Calculated properties

MgNiPtZn (space group F-43m), on the lattice of MgIrPtZn | LDA | net spin moment 0.00 μB per atom
hexagonal LiO, (11-20) in-plane biaxial strain of +1% | PBEsol | static dielectric constant ε0 9.8
ZnAu3 (space group Pm-3m) | PET-OMAD-S (machine-learned potential) (remark: without LO-TO splitting) | maximum zone-center phonon frequency (no LO-TO splitting) 153 cm-1
K5H4F (space group C2/m) | PET-MAD-S 1.6 (machine-learned potential) | mean atomic volume 21.4 Å3/atom
Al5WTi2 (space group Pmm2) | MS-B86bl | mean atomic volume 15.7 Å3/atom
WScAcO6 (space group P312) | SevenNet-0+D3(BJ) (machine-learned potential) | shear modulus (VRH average) 38.69 GPa | isotropic Young's modulus in the Voigt–Reuss–Hill (VRH) scheme 104.5 GPa | C11 200.9 GPa | C12 111.3 GPa | C13 83.57 GPa | C33 128.8 GPa
PtCoGeSi (space group Pmc2_1) | r²SCAN | heat of formation -0.43 eV atom⁻¹
GaAl4N5 (space group Immm), -3.6% biaxial (001) strain at constant perpendicular cell length | r²SCAN+D4 | E_strain 54.11 meV atom⁻¹ | avg. in-plane stress (+ = tension) -31.06 GPa
NbTaSnS4O2 (space group Cm) | SevenNet-0 (machine-learned potential) | heat of formation -1.34 eV atom⁻¹
CdCaBaP2 (space group Cmc2_1) | GW (G0W0@r²SCAN) | computed band gap Eg 1.66 eV
wurtzite MgTe, (0001) in-plane biaxial strain of +1.5% | HSE06 | computed direct band gap 3.121 eV | E_strain 2.988 meV atom⁻¹ | avg. in-plane stress (+ = tension) 0.953 GPa [experiment: unstrained MgTe (β, wurtzite, P63mc): band gap = 3.49 eV (direct)]
CdSrSi (space group I-4m2), lattice fixed to that of SrAgSi | HSE12s | computed band gap Eg 0.00 eV
Hf2SeS (space group Imma) | HSE06 | compression modulus 114 GPa
CaPN (space group P2_1/m) | SCAN+rVV10 | heat of formation -1.07 eV atom⁻¹
Al2Co (space group I4/mmm) | LDA (remark: without LO-TO splitting) | maximum zone-center phonon frequency (no LO-TO splitting) 475 cm-1
Al2TaTi5C4 (space group P3m1) | SevenNet-l3i5 (machine-learned potential) | lowest q = 0 optical phonon frequency ν_opt (minus sign if imaginary) 49.30 cm-1
4H-SiC, -1.5% biaxial (11-20) strain at constant perpendicular cell length | PBEsol+D3 | computed direct band gap 3.257 eV [experiment: unstrained SiC (3C, F-43m): smallest direct gap = 6.0 eV (298 K)]
CrK2O2 (space group P-3m1) | BLYP | average DOS within approximately ±0.2 eV of the Fermi level 0.263 states/eV per atom | spin polarisation near the Fermi level 36.78 % | largest single-site spin moment (m_max) 2.917 μ_B
W3Ta2Nb (space group P2/m) | AM05 (remark: doubtful: it includes the strain energy of another functional's geometry) | heat of formation -0.04 eV atom⁻¹
Au2LuSi2 (space group I4/mmm) | r²SCAN | mean atomic volume 18.0 Å3/atom
Cd3MgS3Se (space group P3m1), (0001) in-plane biaxial strain of +1.2% | r²SCAN | strain along the (0001) plane normal -1.121 %
Mo2SSe2Te (space group R3m), -1.2% biaxial strain in the (0001) plane | rVV10 | mean atomic volume 21.3 Å3/atom
CdZn2Mg2S5 (space group Cm) | r²SCAN | mean atomic volume 21.9 Å3/atom
Hf6CNO (space group P312), -4.5% uniaxial strain parallel to [1-100] | PBEsol | mean atomic volume 14.9 Å3/atom